Computed values

| compound | system | method | remark | result |
|---|---|---|---|---|
| hydroxylated α-Al2O3(0001), with 15.3 bridging OH per nm² | band of the rock of CH3 bonded to Si (mixed with the bend of OH bonded to two Al; the highest in wavenumber of 3 such; 3 modes per cell) at the reacting site before the step O-SiMe3* + ZnEt2 → O-ZnEt* + SiMe3Et (earlier: SiMe3(NMe2) binds at O-H and loses NMe2 as HNMe2), 1.4 nm² cell | r2SCAN+rVV10 | such values missed their lab check in r2SCAN+rVV10 | harmonic wavenumber of the band's lowest mode 806 cm-1; harmonic wavenumber of the band's highest mode 851 cm-1; harmonic wavenumber (as seen by a field normal to the surface) 824 cm-1; harmonic wavenumber (as seen by a field parallel to the surface) 832 cm-1 |
| (101) surface of α-cristobalite SiO2 with 4.9 Q³ silanols/nm² | band of the Si-O stretch of OH bonded to Si (mixed with the motion of the slab's own bonds; the higher in wavenumber of 2 such; 2 modes per cell) at the reacting site after the step O-SiMe3* + HfCl4 → O-HfCl3* + SiMe3Cl (earlier: SiMe3(NMe2) binds at O-H and loses NMe2 as HNMe2), 1.6 nm² cell | r2SCAN+rVV10 | such values missed their lab check in r2SCAN+rVV10; the product may have lower forms | harmonic wavenumber of the band's lowest mode 967 cm-1; harmonic wavenumber of the band's highest mode 989 cm-1; harmonic wavenumber (as seen by a field normal to the surface) 973 cm-1; harmonic wavenumber (as seen by a field parallel to the surface) 985 cm-1 |
| hydroxylated (0001) surface of hexagonal La2O3 with 10.0 OH groups per square nanometer | band of the bend of OH bonded to three La (mixed with the bend of OH bonded to Hf and two La; the 2nd highest in wavenumber of 3 such; 2 modes per cell) at the reacting site after the step O-H* + HfCl4 → O-HfCl3* + HCl, 1.2 nm² cell | r2SCAN+rVV10 | such values missed their lab check in r2SCAN+rVV10; one of several forms of this termination; the product may have lower forms | harmonic wavenumber of the band's lowest mode 622 cm-1; harmonic wavenumber of the band's highest mode 637 cm-1 |
| Ru(0001) with 0.25 ML of O in hcp hollows, (2×2) | band of the antisymmetric C-H stretch of CH3 bonded to Ru (2 modes per cell) at the reacting site after the step InMe3 → InMe2* + Me*, 1.0 nm² cell | r2SCAN+rVV10 | such values missed their lab check in r2SCAN+rVV10; the product may have lower forms | harmonic wavenumber of the band's lowest mode 3026 cm-1; harmonic wavenumber of the band's highest mode 3061 cm-1 |
| NH2/NH-terminated amorphous Si3N4 (4.3 NH2/nm², 4.3 NH/nm²) | band of the antisymmetric Si-C stretch of CH3 bonded to Si (mixed with the rock of CH3 bonded to Si; the lower in wavenumber of 2 such; 2 modes per cell) at the reacting site after the step N-H* + SiMe3(NMe2) → N-SiMe3* + HNMe2, 1.2 nm² cell | r2SCAN+rVV10 | such values missed their lab check in r2SCAN+rVV10; one small patch, and a learned potential made the glass; the product may have lower forms | harmonic wavenumber of the band's lowest mode 676 cm-1; harmonic wavenumber of the band's highest mode 682 cm-1 |
| pristine Mo(110) | band of the bend of CH bonded to two C and two Mo (the 7th highest in wavenumber of 7 such; 3 modes per cell) at the reacting site before the step C5H5* + H* → CpH (earlier: CpH dissociates at a bond to H), 1.1 nm² cell | r2SCAN+rVV10 | such values missed their lab check in r2SCAN+rVV10 | harmonic wavenumber of the band's lowest mode 754 cm-1; harmonic wavenumber of the band's highest mode 790 cm-1 |
| H/Si(110) (H-capped everywhere but the reacting site) | band of the bend of SiH bonded to three Si (6 modes per cell) beside the reacting site before the step SiHCl3(g) → SiCl3* + H* (at two bonded surface atoms (bare Si and bare Si)), 1.3 nm² cell | r2SCAN+rVV10 | - | harmonic wavenumber of the band's lowest mode 615 cm-1; harmonic wavenumber of the band's highest mode 642 cm-1 |
| W(110) covered by half a monolayer of O in 3-fold hollow sites with (2×1) periodicity | band of the antisymmetric deformation of CH3 bonded to N (mixed with the umbrella of CH3 bonded to N; 4 modes per cell) at the reacting site after the step SiMe3(NMe2) → SiMe3* + NMe2*, 1.1 nm² cell | r2SCAN+rVV10 | such values missed their lab check in r2SCAN+rVV10; the product may have lower forms | harmonic wavenumber of the band's lowest mode 1439 cm-1; harmonic wavenumber of the band's highest mode 1486 cm-1 |
| a-InGaZnO4 with 6.9 surface OH sites per nm² | band of the symmetric C-H stretch of CH3 bonded to Si (3 modes per cell) at the reacting site after the step O-H* + SiMe3(NMe2) → O-SiMe3* + HNMe2, 1.2 nm² cell | r2SCAN+rVV10 | such values missed their lab check in r2SCAN+rVV10; one small patch, and a learned potential made the glass; the product may have lower forms | harmonic wavenumber of the band's lowest mode 2985 cm-1; harmonic wavenumber of the band's highest mode 3009 cm-1; harmonic wavenumber (as seen by a field normal to the surface) 3005 cm-1; harmonic wavenumber (as seen by a field parallel to the surface) 2989 cm-1 |
| (-111) facet of monoclinic HfO2 hydroxylated to 2.3 terminal and 2.3 bridging OH sites per nm² | band of the bend of OH bonded to two Hf (the lower in wavenumber of 2 such; 2 modes per cell) at the reacting site before the step O-H* + MoOCl4 → O-MoOCl3* + HCl, 1.3 nm² cell | r2SCAN+rVV10 | such values missed their lab check in r2SCAN+rVV10; other bonds also changed, which the equation doesn't show | harmonic wavenumber of the band's lowest mode 923 cm-1; harmonic wavenumber of the band's highest mode 943 cm-1 |
| OH/H-terminated AlN(10-10) (one OH on each surface Al, one H on each surface N) | band of the bend of OH bonded to Al (mixed with the Al-O stretch of OH bonded to Al; 4 modes per cell) at the reacting site before the step O-H* + HfCl4 → O-HfCl3* + HCl, 0.9 nm² cell | r2SCAN+rVV10 | - | harmonic wavenumber of the band's lowest mode 796 cm-1; harmonic wavenumber of the band's highest mode 843 cm-1; harmonic wavenumber (as seen by a field normal to the surface) 822 cm-1; harmonic wavenumber (as seen by a field parallel to the surface) 835 cm-1 |
| pristine Rh(111) | band of the antisymmetric deformation of CH3 bonded to N (the higher in wavenumber of 2 such; 2 modes per cell) at the reacting site after the step SiMe3(NMe2) → SiMe3* + NMe2*, 1.0 nm² cell | r2SCAN+rVV10 | such values missed their lab check in r2SCAN+rVV10; the product may have lower forms | harmonic wavenumber of the band's lowest mode 1456 cm-1; harmonic wavenumber of the band's highest mode 1473 cm-1 |
| bare Al(111) | band of the symmetric C-H stretch of CH3 bonded to C (2 modes per cell) at the reacting site after the step Ru(dmbd)(CO)3 → Ru(dmbd)(CO)2* + CO* (dmbd = 2,3-dimethylbutadiene), 1.1 nm² cell | r2SCAN+rVV10 | such values missed their lab check in r2SCAN+rVV10; the product may have lower forms | harmonic wavenumber of the band's lowest mode 2994 cm-1; harmonic wavenumber of the band's highest mode 3010 cm-1 |